Computed values

EAM (force field) gives PtAu (space group P4/mmm) an incompressibility of 198 GPa.
DFT (r2SCAN) gives a P-for-Te substitution (PTe) (4-fold site) in Pt₄AgTe₈ (space group I4̄m2, no. 119) (1 out of 16) a mean density of states in a window of roughly ±0.4 eV centred on EF of 0.332 states/eV per atom.
r²SCAN+SOC gives RuPdAs (space group F4̄3m, no. 216) (remark: doubtful: it includes the strain energy of another functional's geometry) a ΔEf of -0.23 eV per atom.
hybrid DFT (HSE06) gives the (112̄0) face of Ta₆Nb (space group R3̄, no. 148) (thickness t = 12.3 Å) a mean density of states in a window of roughly ±0.2 eV centred on EF of 1.085 states/eV per atom.
DFT-PBEsol gives a neutral Hf-on-In antisite in Hf4ZnInN2 (space group P-6m2) (32-atom cell) a mean density of states in a window of roughly ±0.4 eV centred on EF of 0.450 states/eV per atom.
hybrid DFT (HSE06) predicts that a Hg-for-Ag substitution (HgAg) in NaAg₃TiTe₄ (space group P4̄3m, no. 215) (1 out of 12) (remark: doubtful) has a calculated widest DOS gap near the Fermi level EF of 0.644 eV.
DFT (r2SCAN) predicts that the (110) surface of VRu2Zn (space group Fm-3m) (6.3 Å film) has a mean NN distance of 2.480 Å, a film thickness t from the outermost nuclear positions of 4.970 Å and a shortest interatomic contact of 2.421 Å.
HSE06+D3(BJ) gives a N-for-S substitution (NS) (site 2 of 3) in Zr₂TiS₆ (space group P3̄m1, no. 164) (1 out of 24) (remark: doubtful) a net magnetic moment of the simulation cell (spin only) of 0.500 μB and a largest local magnetic moment (spin contribution) of 0.141 μB.
vdW-DF-C09 predicts that the (112̄0) face of Mg₂PdAl (space group P6₃/mmc, no. 194) (thickness t = 10.9 Å) has a mean density of states in a window of roughly ±0.2 eV centred on EF of 0.498 states/eV per atom.
DFT-PBEsol gives a neutral missing Y atom (VY) in Ca₂YCu₂ (space group P4/mbm, no. 127) (pure-element reservoirs, 30-atom supercell) a defect formation enthalpy ΔHf of 0.94 eV.
r²SCAN+rVV10 predicts that a Cl-for-S substitution (ClS) in cobalt sulfarsenide (CoAsS) (space group Pmn2₁, no. 31) (1 out of 8) has a mean density of states in a window of roughly ±0.4 eV centred on EF of 0.346 states/eV per atom.
PET-OMat-S (machine-learned potential) predicts that Sb substituting for S (next to 2 Cr) in LaCrS3 (space group Pnma) (1 in 24) has an energy of substitution of 2.70 eV.
PET-MAD-S 1.6 (machine-learned potential) gives the (100) surface of Sr2Pd2Bi3 (space group C2/m) (5.3 Å film) a γ_surf of 0.47 J m-2.
r²SCAN+SOC gives Ta5VMo4 (space group P4/mmm) (remark: doubtful: it includes the strain energy of another functional's geometry) a ΔEf of -0.16 eV per atom.
DFT (r2SCAN) predicts that a Pd-for-Al substitution (PdAl) in chalcopyrite silver aluminium sulfide (1 out of 8) has a net magnetic moment of the simulation cell (spin only) of 3 μB and a largest local magnetic moment (spin contribution) of 1.020 μB.
DFT-PBEsol predicts that the (110) surface of Hf4MnRh3 (space group P4/mmm) (9.1 Å film) has a mean density of states in a window of roughly ±0.2 eV centred on EF of 0.694 states/eV per atom.
DFT (r2SCAN) gives the (11-20) surface of Cu4GaTe5 (space group R3m) (8.3 Å film) a mean density of states in a window of roughly ±0.2 eV centred on EF of 0.493 states/eV per atom.
hybrid DFT (HSE06) predicts that the (100) face of platinum monoboride (PtB) (space group I4/mmm, no. 139) (thickness t = 3.8 Å) (remark: doubtful: it includes the strain energy of another functional's geometry) has a γ_surf of 1.99 J m-2.
rMS-RPBEl gives a Si-for-Al substitution (SiAl) in YPt₄Ga₂Al (space group R3̄m, no. 166) (1 out of 4) (remark: doubtful: it includes the strain energy of another functional's geometry) an energy of substitution of 0.79 eV.
DFT-PBEsol predicts that a B-for-Ge substitution (BGe) in perovskite zinc metagermanate (space group Pnma, no. 62) (1 out of 8) has a net magnetic moment of the simulation cell (spin only) of 1 μB and a largest local magnetic moment (spin contribution) of 0.385 μB.
hybrid DFT (HSE06) gives the (11-20) surface of CsRbZn2P2 (space group P-3m1) (6.1 Å film) a γ_surf of 0.40 J m-2.
DFT (r2SCAN) gives Ge₆SSe₃Te₂ (space group P3m1, no. 156) an a-axis lattice constant of 3.988 Å and a c of 21.44 Å.
HSE12 predicts that LaAuAgGe₂ (space group I4̄m2, no. 119) has an incompressibility of 95 GPa.
DFT-PBEsol predicts that Ir₃InB (space group R3̄m, no. 166) has a mean density of states in a window of roughly ±0.4 eV centred on EF of 0.395 states/eV per atom.